Ni5O6 in C2/m by r2SCAN+U → K_0 163 GPa
O3TiV in R3c by r2SCAN+U → K_0 195 GPa